DFT results

Within r2SCAN, AgInSTe (space group I212121) is found to have an electron effective mass of 0.09 m_e.
Within MN15-L, B2AlP2As (space group I-4m2, no. 119) is found to have an electron effective mass of 0.38 m_e.
Within r2SCAN, LuSbO4 (space group Cmmm, no. 65) is found to have an electron effective mass of 0.30 m_e.
MgAl2SeSTe2 (space group P1, no. 1) was studied in PBEsol, where its electron effective mass equals 0.32 m_e.